1. MoSi2-type ZnTi₂: r²SCAN mean Bader basin volume V_Bader of Ti 13.6 Å^3, mean Bader basin volume V_Bader of Zn 19.5 Å^3